DFT results

compound & space group & functional & remark & result \\
\hline
BaAu2Ga & Pmmn & r2SCAN meta-GGA & - & average QTAIM atomic volume of Ba 28.1 Å³; average QTAIM atomic volume of Au 27.3 Å³; average QTAIM atomic volume of Ga 20.1 Å³ \\
TlZnRuCl$_6$ & No. 149 & r2SCAN+rVV10 & - & volume per atom 26.2 Å3/atom \\
Li$_2$Mo(PO$_4$)$_2$ & No. 9 & r2SCAN+U & - & μ$_{0M}$ 0.14 T \\
RbAg$_2$Zn$_2$Br$_7$ & No. 155 & r2SCAN+SOC & - & r2SCAN band gap with spin-orbit coupling 3.13 eV \\
LiPb$_2$PdO$_6$ & No. 14 & r2SCAN meta-GGA & - & 6s orbital population per Pb atom (occupied states) 1.3; occupied Pb 6s band centre relative to E$_F$ -7.72 eV; 6p orbital population per Pb atom (occupied states) 0.9; occupied Pb 6p band centre relative to E$_F$ -4.84 eV; 4d orbital population per Pd atom (occupied states) 7.8; occupied Pd 4d band centre relative to E$_F$ -5.16 eV \\
La$_3$Au$_2$Sn$_4$ & No. 12 & r2SCAN meta-GGA & - & interband imaginary permittivity ε″ at 3 eV 14; interband imaginary permittivity ε″ at 5 eV 9.0 \\
Ti$_6$Ir$_5$Pt & No. 12 & r2SCAN meta-GGA & - & density of states at the Fermi level 0.58 per eV per atom \\
Gd$_2$H$_4$S & No. 166 & r2SCAN shifted to the HSE06 gap & - & calculated absorption edge offset above E$_g$ 0.18 eV; E$_{onset}$ (direct absorption, α = 10/μm) 2.27 eV; α at 589 nm (direct transitions only) 0.00 per μm; photovoltaic efficiency limit of a 0.5 μm film from direct optical transitions 16.4 % \\
YScO2Te & P21/m & r2SCAN meta-GGA & - & bulk modulus 91 GPa \\
C$_{15}$H$_{16}$FeO$_2$ & No. 4 & r2SCAN+rVV10 & - & 3d orbital population per Fe atom (occupied states) 6.7; mean energy of the filled iron 3d states measured from the valence band edge -0.58 eV; 1s orbital population per H atom (occupied states) 0.7; mean energy of the filled hydrogen 1s states measured from the valence band edge -6.55 eV; 2p orbital population per C atom (occupied states) 2.8; mean energy of the filled carbon 2p states measured from the valence band edge -5.52 eV \\
Cs$_2$H$_6$TeO$_6$Cl$_2$ & No. 14 & r2SCAN meta-GGA & - & bulk modulus 19 GPa \\
LaCo$_5$P$_2$ & No. 71 & r2SCAN meta-GGA & - & calculated band gap E$_g$ 0.00 eV \\
BiMg$_{30}$FeO$_{32}$ & No. 123 & r2SCAN+U & - & Fe local moment 2.69 μ_B \\
Sr$_2$Ca$_6$Mn$_7$TiO$_{24}$ & No. 1 & HSE06 hybrid DFT & - & maximum magnitude of the atomic-sphere moment μ(Mn) 2.58 μ_B \\
La3IrPt2Zn3 & P-62m & r2SCAN meta-GGA & metallic, and in good metals electrons carry most of the heat & bulk-to-shear modulus ratio 3.15; v$_l$ 3.55 km s⁻¹; shear wave velocity 1.68 km s⁻¹; mean sound speed 1.89 km s⁻¹; Debye temperature 202 K; theoretical minimum κ$_L$ 0.50 W/m·K \\
CaAcMg$_2$ & No. 225 & r2SCAN meta-GGA & - & absorption cross section per unit volume of a small sphere in water from 400 to 700 nm 21 μm²/μm³; absorption cross section per unit volume of a small sphere in water from 700 to 1350 nm 7.4 μm²/μm³ \\
LaRuC$_2$ & No. 38 & r2SCAN meta-GGA & - & ΔH$_f$ -0.25 eV atom⁻¹ \\
Y4Mg5Ag & C2/m & r2SCAN meta-GGA & - & absorption cross section per unit volume of a small sphere in water from 400 to 700 nm 22 μm²/μm³; absorption cross section per unit volume of a small sphere in water from 700 to 1350 nm 6.5 μm²/μm³ \\
MnOs$_2$O$_8$ & No. 2 & r2SCAN meta-GGA & - & average on-site plus induced spin moment μ$_s$ per Mn 3.73 μ_B \\
AgAlSnSe4 & Imma & r2SCAN meta-GGA & - & electron effective mass 0.13 m0 \\
LaNi4Ga6 & P-6m2 & r2SCAN meta-GGA & - & elastic constant C$_{11}$ 192 GPa; elastic constant C$_{12}$ 93.4 GPa; elastic constant C$_{13}$ 88.3 GPa; elastic constant C$_{33}$ 203 GPa; elastic constant C$_{44}$ 57.1 GPa \\
C8H13F2N3O3S & P21 & r2SCAN+SOC & - & spin splitting of the valence band 0.00 meV; spin splitting Δ$_{CB}$ 0.00 meV \\
Sr2Ta2O7 & Cmcm & r2SCAN meta-GGA & - & bulk-to-shear modulus ratio 1.83; v$_l$ 5.89 km s⁻¹; shear wave velocity 3.31 km s⁻¹; mean sound speed 3.68 km s⁻¹; Debye temperature 455 K; theoretical minimum κ$_L$ 1.2 W/m·K \\
Cs2RbCrO4 & C2 & r2SCAN+U & - & EFG tensor eigenvalue V$_{zz}$ for Cs 13.5 ×10²¹ V/m²; Cs quadrupolar asymmetry parameter η$_Q$ 0.77; Cs quadrupolar coupling constant C$_Q$ (absolute value) 1.12 MHz; frequency of the uppermost Cs NQR line 0.224 MHz; EFG tensor eigenvalue V$_{zz}$ for Rb -3.99 ×10²¹ V/m²; Rb quadrupolar asymmetry parameter η$_Q$ 0.05 \\